Cu2HgSiSeTe3 [Cm], +3% biaxial strain in the (100) plane
functional: MACE-MPA-0 (machine-learned potential)
ΔE vs. the undeformed cell: 13.44 meV/atom
⟨σ$_{∥}$⟩ (tension positive): 2.486 GPa

Ru$_{4}$LaSb$_{12}$ [Im$\bar{3}$, #204], +0.75% axial strain in the [001] direction
functional: PET-OMAD-S (machine-learned potential)
ΔE vs. the undeformed cell: 0.648 meV/atom
uniaxial stress (+ tensile, − compressive): 1.155 GPa

Ag$_{6}$Si$_{2}$O$_{7}$ [P2/c, #13], uniaxial [010] strain of +3%, laterally clamped
functional: PET-MAD-S 1.6 (machine-learned potential)
ΔE vs. the undeformed cell: 3.128 meV/atom
uniaxial stress (+ tensile, − compressive): 2.326 GPa

delafossite CuLaO$_{2}$ [R$\bar{3}$m, #166], biaxially strained by -1.5% in the (11$\bar{2}$0) plane
functional: DFT (PBEsol)
ΔE vs. the undeformed cell: 4.928 meV/atom
⟨σ$_{∥}$⟩ (tension positive): -3.003 GPa